According to HSE06-D3(BJ)//r2SCAN+rVV10, bis(cyclopentadienyl)ruthenium adsorbed on SiOCH model surface of methylated a-SiO2 (2.8 Si-CH3/nm², 1.4 OH/nm²) (in-plane cell area 1.45 nm²) (remark: not checked against measurements; one patch of a glass that a learned potential made; the slab may have a lower form) has a molecular adsorption energy (negative if bound) of -0.84 eV.